Simulation summary

When KCsF₂ in P4/mmm is calculated with r2SCAN+D3(BJ), the calculated electronic band gap is 5.77 eV.